monoclinic CuMgCl3 (P21/m, No. 11)
functional: r²SCAN+rVV10
m_e* (⊥ bc): 0.33 m₀
m_e* along b: 0.34 m₀
effective mass of electrons along the crystallographic c axis: 0.49 m₀

C20H14F4I2N2O4 (P-1)
functional: r²SCAN+rVV10
modulus of rigidity (G): 4.8 GPa
Young modulus: 12.6 GPa
Poisson ratio (ν): 0.32
mass per unit volume: 2.15 g cm⁻³
bulk modulus: 10.3 GPa
universal anisotropy index A^U: 6.7

monoclinic Sr5Sn2 (C2/c, No. 15)
functional: r2SCAN meta-GGA
Fermi-level DOS projected onto Sr 4d orbitals (per eV per Sr atom): 0.25
Fermi-level DOS projected onto Sn 5s orbitals (per eV per Sn atom): 0.003
Fermi-level DOS projected onto Sn 5p orbitals (per eV per Sn atom): 0.15

trigonal NiMn(OH)2Cl2 (P3m1, No. 156)
functional: r²SCAN+U+rVV10
local magnetic moment on Ni: 1.70 μB

monoclinic CaAg(SeO3)2 (C2/c, No. 15)
functional: r2SCAN meta-GGA
stiffness matrix element C44: 40.2 GPa
stiffness matrix element C55: 16.4 GPa
stiffness matrix element C66: 14.2 GPa
stiffness matrix element C15: -2.8 GPa
stiffness matrix element C25: 10.8 GPa
stiffness matrix element C35: 7.7 GPa

Rb2CeBr4F2 (C2/m)
functional: r²SCAN+rVV10
NN Ce–F separation: 2.09 Å
NN Ce–Br separation: 2.82 Å
NN Rb–F separation: 2.87 Å

tetragonal Au7GaSn2Sb2 (I4/mmm, No. 139)
functional: r2SCAN meta-GGA
V/N: 22.7 Å³ per atom

boralsilite (Al16Si2B6O37)
functional: r2SCAN meta-GGA
effective mass of holes in the b direction: 4.3 m₀

monoclinic KVBrCl4 (C2/m, No. 12)
functional: r²SCAN+U+rVV10
m_e* (DOS): 4.0 m₀
conduction-band effective DOS at room temperature: 2e+20 cm^-3
ΔE to next CB (same spin): 0.11 eV
energy offset to the CBM of the other spin channel: 0.80 eV
hole effective mass m_p*: 4.7 m₀
density of states effective mass of holes: 4.3 m₀

tetragonal ordered Ba0.5Sr0.5F2 (I41/amd, No. 141)
functional: r2SCAN meta-GGA
main component V_zz of the EFG tensor at Ba: 3.03 ×10²¹ V/m²
Ba quadrupolar asymmetry parameter η_Q: 0.00
Ba NQCC (absolute value): 17.3 MHz
highest Ba NQR frequency: 8.63 MHz
main component V_zz of the EFG tensor at Sr: -0.89 ×10²¹ V/m²
Sr quadrupolar asymmetry parameter η_Q: 0.00

Bi2ZnO5 (Pbca)
functional: r²SCAN shifted to the HSE06 gap
long-wavelength refractive index: 2.40
high-frequency dielectric constant: 5.77
n(589 nm): 2.73
birefringence Δn at long wavelengths: 0.053
birefringence at a wavelength of 589 nm: 0.158
photon energy at which the direct absorption coefficient reaches 1 μm⁻¹: 1.83 eV

orthorhombic NpH2Br6 (Pnnm, No. 58)
functional: r²SCAN+rVV10
magnitude of the Np spin magnetic moment with spin-orbit coupling: 2.79 μB

tetragonal HfTiMoPd (P4mm, No. 99)
functional: r2SCAN meta-GGA
calculated band-gap energy (incl. SOC): 0.00 eV

orthorhombic Y6Co2Cu (Immm, No. 71)
functional: r2SCAN meta-GGA
number of 4d electrons per yttrium atom in filled states: 2.1
DOS-weighted average of E − E_F over occupied Y 4d states: -1.40 eV
number of 3d electrons per cobalt atom in filled states: 7.9
DOS-weighted average of E − E_F over occupied Co 3d states: -1.74 eV
number of 3d electrons per copper atom in filled states: 9.7
DOS-weighted average of E − E_F over occupied Cu 3d states: -2.90 eV

CrP3O9 (P21/c)
functional: r²SCAN+U
largest local spin moment inside an integration sphere: 2.43 μB
average spin splitting within 1 eV below the valence band maximum: 0.000 eV
mean spin-splitting energy over the first 1 eV of the unoccupied bands: 0.00 eV
relative energy of the lowest-lying non-altermagnetic spin structure (lowest altermagnet taken as zero): 0.1 meV per magnetic atom

cubic Fe5Si3 (Im-3m, No. 229)
functional: r2SCAN meta-GGA
imaginary part of the dielectric constant due to interband transitions at 3 eV: 18
imaginary part of the dielectric constant due to interband transitions at 5 eV: 8.0

tetragonal La2Ni3RhSi4 (P-4m2, No. 115)
functional: r2SCAN meta-GGA
electronic density of states at the Fermi level N(E_F): 0.47 per eV per atom

SrMgNiF6 (P-31c)
functional: r²SCAN+U
average net Bader charge per Sr atom: 1.76 e
average net Bader charge per Mg atom: 1.79 e
average net Bader charge per Ni atom: 1.48 e
average net Bader charge per F atom: -0.84 e

Rb3U2NpSe6 (C2/m)
functional: r²SCAN+rVV10
CBM effective mass: 0.59 m₀

tetragonal Pd5TlP (P4/mmm, No. 123)
functional: r2SCAN meta-GGA
Fermi-level DOS projected onto Pd 4d orbitals (per eV per Pd atom): 0.10
Fermi-level DOS projected onto Tl 6s orbitals (per eV per Tl atom): 0.043
Fermi-level DOS projected onto Tl 6p orbitals (per eV per Tl atom): 0.15
Fermi-level DOS projected onto P 3p orbitals (per eV per P atom): 0.18

orthorhombic ScMg3Pt4 (Pmma, No. 51)
functional: r2SCAN meta-GGA
Re(ε) at 633 nm: -14
imaginary part of the dielectric function at 633 nm: 17

monoclinic neodymium pentaphosphate (P21/c, No. 14)
functional: r2SCAN meta-GGA
modulus of rigidity (G): 37.6 GPa
Young modulus: 92.5 GPa
Poisson ratio (ν): 0.23
mass per unit volume: 3.35 g cm⁻³
bulk modulus: 54.6 GPa
universal anisotropy index A^U: 0.51
measured: density = 3.408 g/cm³ (single crystal)

monoclinic K4Pd(PO4)2 (C2/m, No. 12)
functional: r2SCAN meta-GGA
hull distance: 6 meV/atom
cohesive energy per atom: 4.66 eV per atom
mass per unit volume: 2.99 g cm⁻³

tetragonal Ti6CON (P42nm, No. 102)
functional: r2SCAN meta-GGA
imaginary part of the dielectric constant due to interband transitions at 0.5 eV: 42
imaginary part of the dielectric constant due to interband transitions at 0.75 eV: 33
imaginary part of the dielectric constant due to interband transitions at 1 eV: 27
imaginary part of the dielectric constant due to interband transitions at 1.25 eV: 21
imaginary part of the dielectric constant due to interband transitions at 1.5 eV: 19
imaginary part of the dielectric constant due to interband transitions at 2 eV: 19

rhombohedral Ca2CuO2Cl (R-3m, No. 166)
functional: r2SCAN meta-GGA
E_f: -2.44 eV per atom

orthorhombic La2FeSbO7 (Imma, No. 74)
functional: r²SCAN+U
hydrostatic pressure coefficient of the energy gap: 8.1 meV/GPa
calculated change in band gap per unit volumetric strain: -1.39 eV
calculated direct-gap volume deformation potential a_V: -1.14 eV
normalized volume derivative of the magnetic moment, (V/M)(dM/dV): 0.03
bulk modulus: 171 GPa

PdZnInGa (Cm)
functional: r2SCAN meta-GGA
mean Bader basin volume V_Bader of Pd: 19.4 Å^3
mean Bader basin volume V_Bader of Zn: 14.7 Å^3
mean Bader basin volume V_Bader of In: 19.7 Å^3
mean Bader basin volume V_Bader of Ga: 17.2 Å^3

orthorhombic La3Ru3Zn8 (Immm, No. 71)
functional: r2SCAN meta-GGA
bare intraband plasma frequency ħω_p: 3.30 eV
lowest principal unscreened plasma frequency: 2.56 eV
lowest plasmon energy ħω_pl: 12.78 eV
quasi-static Q_LSPR (−ε_1/ε_2) at 633 nm: 0.38
solar-weighted absorptance of an optically thick sample: 37 %
visible light transmittance of a 10 nm film: 24 %

tetragonal Zr4PdZn (P4/mmm, No. 123)
functional: r2SCAN meta-GGA
stiffness matrix element C11: 186 GPa
stiffness matrix element C12: 74.4 GPa
stiffness matrix element C13: 98.6 GPa
stiffness matrix element C33: 129 GPa
stiffness matrix element C44: 72.1 GPa
stiffness matrix element C66: 45.8 GPa

SrIn2NpF8 (Pmmm)
functional: r²SCAN+U
E_f: -3.28 eV per atom

monoclinic Y3Au4Al7 (C2/m, No. 12)
functional: r2SCAN meta-GGA
spectral width of the hyperbolic regime: 0.00 eV
average interband ε₂ between 800 and 2500 nm: 43

tetragonal CaAlSn2 (I4/mmm, No. 139)
functional: r2SCAN meta-GGA
maximum ρλ over the transport axes: 119 ×10⁻¹⁶ Ω m²